Q: What does DFT-LDA give for the Ga2S3 analogue of monolayer α-In2Se3 (relaxed from a polar start, fourfold metal below and sixfold above) (remark: not checked against measurements)?
A: The calculated energy gap is 1.69 eV.